NbMn2P12 (C2/c) by HSE06 -> calculated E_g^dir 1.15 eV
Ni2RhSb (C2/m) by r2SCAN -> calculated band gap 0.00 eV
Nb2Cr3Si (R-3m) by r2SCAN -> elastic constant C11 398 GPa, elastic constant C12 172 GPa, elastic constant C13 142 GPa, elastic constant C33 437 GPa, elastic constant C44 123 GPa, elastic constant C14 6.6 GPa
Ba6Pd2HBr3 (C2/m) by r²SCAN+rVV10 -> number of 5p electrons per barium atom in filled states 5.9, occupied Ba 5p band centre relative to E_F -14.60 eV, number of 4d electrons per palladium atom in filled states 9.7, occupied Pd 4d band centre relative to E_F -3.18 eV, number of 1s electrons per hydrogen atom in filled states 1.6, occupied H 1s band centre relative to E_F -4.18 eV
Y4ZnGe3 (Pmm2) by r2SCAN -> slope of ln(magnetic moment) vs. ln(volume) -2.27, bulk modulus B 79.3 GPa
Nb6PtCu (Pm-3) by r2SCAN -> g(E_F) 1.19 per eV per atom
Cs2PbPdCl6 (Fm-3m) by r²SCAN+rVV10 -> density of states effective mass for electrons 7.1 m_e, effective density of states in the conduction band at room temperature 4.7e+20 cm^-3, E(next same-spin CB) − E(lowest CB) 0.00 eV, hole mass 0.30 m_e, valence band DOS mass 0.67 m_e, 300 K effective density of valence-band states N_V 1.4e+19 cm^-3
TiTa (P4/nmm) by r2SCAN -> absorption cross section per particle volume (C_abs/V) for a small sphere immersed in water, 400 to 700 nm 18 μm²/μm³, absorption cross section per particle volume (C_abs/V) for a small sphere immersed in water, 700 to 1350 nm 4.5 μm²/μm³